Computed values

## hydroxylated α-cristobalite SiO2(101) (single silanols, 4.9 OH/nm²), C atom (in C10H25HfN2O; bonded to O and 3 C) of the adsorbed product of the step O-Hf(NEtMe)3* + tBuOH → O-Hf(NEtMe)2(OtBu)* + HNEtMe (earlier: Hf(NEtMe)4 binds at O-H and loses NEtMe as HNEtMe), coverage 0.61 per nm²
HSE06 ΔSCF on r2SCAN+rVV10 geometries results
remark: its lab check passed, but had no case like this; the product may have lower forms
C 1s binding energy (referenced to the vacuum level of the adsorbate-free surface, calibrated to one measured line): 291.86 eV

## bare Si(100), with buckled dimers (p(2×2)), C atom (bonded to 3 H and F) of intact adsorbed CH3F, coverage 0.85 per nm²
PBEsol ΔSCF on r2SCAN+rVV10 geometries results
remark: less sure, as electrons probably drifted into a level that the hole pulls down
C 1s binding energy (referenced to the vacuum level of the adsorbate-free surface, calibrated to one measured line): 292.12 eV

## adsorbate-free Mo(110), C atom (bonded to 2 O and C, and to Mo of the surface) of intact adsorbed acetic acid, coverage 0.89 per nm²
r2SCAN ΔSCF on r2SCAN+rVV10 geometries results
E_B(C 1s) (E_F = 0, calibrated to one experimental line): 286.59 eV

## adsorbate-free Ru(0001), C atom (in CO; bonded to O, and to 3 Ru of the surface) of the adsorbed product of the step Ru(dmbd)(CO)3 → Ru(dmbd)(CO)2* + CO* (dmbd = 2,3-dimethylbutadiene), coverage 0.99 per nm²
RPBE ΔSCF on r2SCAN+rVV10 geometries results
remark: its lab check passed, but had no case like this; the product may have lower forms
E_B(C 1s) (E_F = 0, calibrated to one experimental line): 284.95 eV

## pristine (-111) facet of m-HfO2, C atom (in C2H3O2; bonded to 3 H and C) of reacted acetic acid (split into C2H3O2 (on Hf) and H (on O)), coverage 0.76 per nm²
HSE06 ΔSCF on r2SCAN+rVV10 geometries results
remark: its lab check passed, but had no case like this; other products may be lower
C 1s binding energy (referenced to the vacuum level of the adsorbate-free surface, calibrated to one measured line): 290.56 eV

## Ir(111), with a quarter layer of O in fcc hollows (2×2), C atom (in CH3; bonded to 3 H, and to O of the surface) of reacted AlMe2Cl (split into CH3AlCl (on Ir and O) and CH3 (on O)), coverage 0.98 per nm²
r2SCAN ΔSCF on r2SCAN+rVV10 geometries results
remark: its lab check passed, but had no case like this; other products may be lower
E_B(C 1s) (E_F = 0, calibrated to one experimental line): 285.44 eV

## clean (0001)-oriented α-Al2O3 surface, C atom (in C4H12NSi; bonded to 2 H, N and C; one of 2 alike) of reacted SiH3(NEt2) (split into C4H12NSi (on Al and O) and H (on Al)), coverage 0.73 per nm²
HSE06 ΔSCF on r2SCAN+rVV10 geometries results
remark: its lab check passed, but had no case like this; other products may be lower
C 1s binding energy (referenced to the vacuum level of the adsorbate-free surface, calibrated to one measured line): 291.10 eV

## gaseous bis(1-dimethylamino-2-methyl-2-propoxo)germanium (Ge(dmamp)2), C atom (bonded to 3 H and C; the higher in binding energy of 2 such; one of 2 alike), isolated molecule
HSE06 ΔSCF on r2SCAN+rVV10 geometries results
C 1s ionization potential (IP, relative to vacuum, aligned to one experimental line): 289.91 eV
XPS chemical shift of C 1s vs. C bonded to 4 H in CH4(g): -0.93 eV